DFT results

tetragonal Pt₉Ti₂Ge (space group P4/mmm) was studied in DFT-r2SCAN, where its free-carrier plasma energy without interband screening equals 2.04 eV, its lowest bare plasma energy over all polarisations equals 1.80 eV, its αs (opaque sample) equals 40 %, its VLT (10 nm film) equals 9 %, its bandwidth of hyperbolic dispersion equals 0.00 eV and its average imaginary part of the interband relative permittivity (800–2500 nm) equals 40.
SrMg2Ga6 (space group Immm) was studied in DFT-r2SCAN, where its free-carrier plasma energy without interband screening equals 4.25 eV, its lowest bare plasma energy over all polarisations equals 3.20 eV, its energy of the lowest plasmon mode equals 13.05 eV, its αs (opaque sample) equals 41 %, its VLT (10 nm film) equals 12 % and its bandwidth of hyperbolic dispersion equals 0.00 eV.
Within r2SCAN+rVV10, tetragonal SnLaSe (space group P4/nmm) is found to have a free-carrier plasma energy without interband screening of 4.86 eV, a lowest bare plasma energy over all polarisations of 1.27 eV, an energy of the lowest plasmon mode of 13.92 eV, an αs (opaque sample) of 51 %, a VLT (10 nm film) of 53 % and a bandwidth of hyperbolic dispersion of 0.65 eV.
Within DFT-r2SCAN, rhombohedral ZrInSeS (space group R3m) is found to have a free-carrier plasma energy without interband screening of 3.50 eV, a lowest bare plasma energy over all polarisations of 1.81 eV, an energy of the lowest plasmon mode of 1.70 eV, a width of the transparency window above the plasmon of 0.00 eV, an αs (opaque sample) of 56 % and a VLT (10 nm film) of 40 %.